First-principles data

Q: What does B3LYP-D4/C-PCM give for the intermediate in the aqueous oxidation of the Si-H bond of SiH-H on an edge of a ten-atom cage cut from silicon and capped with H, as on a (100) face (a cluster model of silicon) by H2O2 with NH3 (3 further explicit waters, etchant at 1 mol/L, its parts already together, multistep oxidation; at this point: adduct)?
A: The r(Si–H_leaving) is 1.493 angstrom, the new-bond length d(Si–O) is 1.912 angstrom and the angle subtended at the central atom by the added group and the leaving group is 90 degrees.

Q: What does B3LYP-D4/C-PCM give for the first intermediate in the aqueous cleavage of the Si-H bond of SiF3-H by OH⁻ with N(CH3)4⁺ (3 further explicit waters, etchant at 1 mol/L, its parts already together, associative path; at this point: adduct)?
A: The r(Si–H_leaving) is 1.480 angstrom, the new-bond length d(Si–O) is 1.667 angstrom and the angle subtended at the central atom by the added group and the leaving group is 124 degrees.

Task: estimate the B3LYP-D4/C-PCM result for the intermediate in the aqueous cleavage of the Si-H bond of Si(SiH3)2(OH)-H (a cluster model of silicon) by HF2⁻ with NH4⁺ (3 further explicit waters, etchant at 1 mol/L, its parts already together, associative path; at this point: adduct).
Answer: r(Si–H_leaving) 1.483 angstrom, new-bond length d(Si–F) 1.823 angstrom and angle subtended at the central atom by the added group and the leaving group 89 degrees

Task: estimate the B3LYP-D4/C-PCM result for the intermediate in the aqueous oxidation of the Si-H bond of Si(OH)-H on an edge of a ten-atom cage cut from silicon and capped with H, as on a (100) face (a cluster model of silicon) by peracetic acid with HF (3 further explicit waters, etchant at 1 mol/L, its parts already together, multistep oxidation; at this point: adduct).
Answer: r(Si–H_leaving) 1.480 angstrom

Task: estimate the B3LYP-D4/C-PCM result for the second transition state in the aqueous cleavage of the Si-H bond of Si(SiH3)3-H (a cluster model of silicon) by OH⁻ (6 further explicit waters, etchant at 1 mol/L, associative path; at this point: Si-H breaks and H transfer).
Answer: r(Si–H_leaving) 2.392 angstrom and imaginary frequency magnitude 925 cm-1

Q: What does B3LYP-D4/C-PCM give for the second transition state in the aqueous oxidation of the Si-H bond of Si(SiH3)(OH)2-H (a cluster model of silicon) by ClO⁻ (3 further explicit waters, etchant at 1 mol/L, multistep oxidation; at this point: H-O forms, Si-H breaks and O-Cl breaks)?
A: The r(Si–H_leaving) is 1.577 angstrom and the imaginary frequency magnitude is 382 cm-1.

Task: estimate the B3LYP-D4/C-PCM result for the second transition state in the aqueous oxidation of the Si-H bond of SiH(SiH3)2-H (a cluster model of silicon) by H2O2 (6 further explicit waters, etchant at 1 mol/L, multistep oxidation; at this point: H-O forms, Si-H breaks, O-O breaks and H transfer).
Answer: r(Si–H_leaving) 1.552 angstrom and imaginary frequency magnitude 566 cm-1

Task: estimate the ωB97X-D3(BJ) result for the formation of RhH(SiCl₃)Cl₃ from RhCl₃ and SiHCl₃ by gas-phase oxidative addition.
Answer: separation between the Si and H atoms of the second reactant's reacting bond 1.47 angstrom, Mayer bond order (MBO) of the reactive Si–H bond in the second reactant 0.94 and Hirshfeld atomic charge q(Si) in the second reactant 0.35 e

Q: What does ωB97X-D3(BJ) give for the gas-phase insertion SiH(N(CH3)2)3 + SiCl2 → CH3N(CH3)Si(N(CH3)2)(SiHCl2)N(CH3)CH3?
A: The Si–H distance in the product (broken bond) is 3.34 angstrom, the residual Si···H Mayer bond order in the product after cleavage of that bond is 0.00, the Si-Si distance (new bond in the product) is 2.34 Å, the Si-Si Mayer bond order (new bond in the product) is 0.89, the d(Si–H) of the new bond in the product is 1.48 angstrom and the MBO(Si–H) for the new bond in the product is 0.93.

Q: What does B3LYP-D4/C-PCM give for the first transition state in the aqueous cleavage of the Si-H bond of SiH2(NH2)-H (a cluster model of hydrogen-rich nitride or polysilazane) by OH⁻ (3 further explicit waters, etchant at 1 mol/L, associative path; at this point: Si-O forms)?
A: The r(Si–H_leaving) is 1.497 angstrom, the imaginary frequency magnitude is 49 cm-1, the incipient Si–O bond length is 2.832 angstrom and the angle θ between the incipient bond and the bond to the leaving group (LG) is 178 degrees.

Q: What does ωB97X-D3(BJ) give for the formation of PtH(SiCl₃)(CH₃)₂ from Pt(CH₃)₂ and SiHCl₃ by gas-phase oxidative addition (remark: a species has a lower, rearranged form; the bond is only partly broken in the product)?
A: The Si–H distance in the product (broken bond) is 1.77 angstrom, the residual Si···H Mayer bond order in the product after cleavage of that bond is 0.39, the d(Pt–Si) of the new bond in the product is 2.27 angstrom, the MBO(Pt–Si) for the new bond in the product is 0.89, the d(Pt–H) of the new bond in the product is 1.66 angstrom and the MBO(Pt–H) for the new bond in the product is 0.52.

Task: estimate the ωB97X-D3(BJ) result for the transition state of the gas-phase ligand exchange SiH(N(CH3)2)3 + Zn(C2H5)2 → Si(CH2CH3)(N(CH3)2)3 + ZnH(C2H5) (along the singlet reaction coordinate).
Answer: length of the Si-H bond being cleaved 1.56 angstrom, Mayer bond order (MBO) of the Si–H bond being broken 0.68, length of the Zn-C bond being cleaved 2.23 angstrom, Mayer bond order (MBO) of the Zn–C bond being broken 0.36, d(Si–C) of the forming bond 2.27 angstrom and Mayer bond order between the bond-forming Si and C atoms 0.67